Computed values

The (010) surface plane of orthorhombic tantala (Ta2O5) in Cmmm (d_slab = 13.0 Å) was studied in revPBE (remark: doubtful: it includes the strain energy of another functional's geometry), where its surface formation energy equals 0.4 J m⁻². Within RPBE, the (100) surface of SnGeO4 in P-421m (4.6 Å film) (remark: doubtful: it includes the strain energy of another functional's geometry) is found to have a surface formation energy of 0.4 J m⁻². Within SevenNet-l3i5 (machine-learned potential), the hexagonal Au-Zn compound AuZn(10-10) surface in P6_3/mmc (d_slab = 10.2 Å) is found to have a surface formation energy of 0.5 J m⁻². the eta-Sn4Au(001) surface in Ccce (d_slab = 13.3 Å) was studied in SevenNet-l3i5 (machine-learned potential), where its surface formation energy equals 0.3 J m⁻². the rhombohedral Co-Cu compound CoCu(11-20) surface in R-3m (d_slab = 4.9 Å) was studied in AM05 (remark: doubtful: it includes the strain energy of another functional's geometry), where its surface formation energy equals 2.7 J m⁻². The (11-20) surface plane of rhombohedral indium gallium antimonide (In4GaSb5) in R3m (d_slab = 9.3 Å) was studied in r2SCAN meta-GGA (remark: doubtful: it includes the strain energy of another functional's geometry), where its surface formation energy equals 0.4 J m⁻². Within DFT-LDA, the (11-20) surface of rhombohedral Bi in R-3m (6.9 Å film) is found to have a surface formation energy of 0.6 J m⁻². When Bi (phase not stated) is measured, the mean surface energy is 0.55 J/m² (523 K, approximate value). Within DFT (PBE), the monoclinic In-Sn compound InSn(010) surface in C2/m (d_slab = 10.1 Å) (remark: doubtful: it includes the strain energy of another functional's geometry) is found to have a surface formation energy of 0.4 J m⁻².